DFT results

Calculations on an Al dopant on an In site in intermetallic U2Ni2In (space group P4/mbm) (on 1 of 6 sublattice sites) with HSE yield a N(E) within ~0.4 eV of EF of 0.501 states/eV per atom, a total spin magnetic moment of the cell of 25.39 Bohr magnetons and a maximum local spin moment of 1.897 Bohr magnetons.

Calculations on a (100)-oriented surface of SrCaGe (strontium calcium germanide) (space group P4/nmm) (22.0 Å thick film) with r²SCAN yield an avg. NN distance rNN of 3.023 Å, an extent of the slab's atomic coordinates along the surface normal of 20.52 Å and a shortest interatomic distance of 2.866 Å.

With DFT-LDA, we obtain for CsKNa2Mg4Bi4 (space group I4mm) (remark: doubtful: it includes the strain energy of another functional's geometry) a ΔHf of -0.47 eV atom⁻¹.

With r²SCAN, we obtain for a neutral Se antisite on the P site in Cu3PSe4 (space group P-43m) (32-site supercell) a N(E) within ~0.4 eV of EF of 0.386 states/eV per atom.

Calculations on a (110)-oriented surface of intermetallic MgZrPd2 (space group Fm-3m) (4.6 Å thick film) with HSE yield a work function of 3.80 eV.

With MACE-MPA-0 (machine-learned potential), we obtain for the (0001) surface of Pt2AgTe3 (space group P-3m1) (15.5 Å film) a specific surface energy of 0.16 J/m^2.

Calculations on a S dopant on an I site in matlockite-type BaFI (S doping level: 25%) with GGA-PBEsol yield a theoretical largest eigenvalue gap in the neighborhood of the Fermi level of 3.246 eV and a theoretical electronic gap between occupied and empty levels of 0.061 eV.

With r2SCAN+SOC, we obtain for a Pt dopant on an In site in AgInTe2 (silver indium telluride) (space group I-42d) (on 1 of 8 sublattice sites) (remark: doubtful: it includes the strain energy of another functional's geometry) a substitution energy of 1.91 eV.

Calculations on In substituting for Ir (site 2 of 2) in Zr2CrIr2CuAl2 (space group P-4m2) (1 in 8) with GGA-PBEsol yield a substitution energy of 2.72 eV.

With SevenNet-0 (machine-learned potential), we obtain for a (11-20)-oriented surface of CdZn2STe2 (space group P3m1) (6.4 Å thick film) a specific surface energy of 0.24 J/m^2.

Calculations on CuPt3Co4O8 (space group R-3m) with PET-OMAD-S (machine-learned potential) yield a K0 of 241 GPa.

Calculations on a (10-10)-oriented surface of Co2Ga2Ge (cobalt gallium germanide) (space group P-3m1) (3.4 Å thick film) with PBEsol+DMFT yield a maximum PM-phase persistent d-shell moment of 0.353 Bohr magnetons, a largest instantaneous d-shell magnetic moment of 1.438 Bohr magnetons and a m*/m_band of 1.511.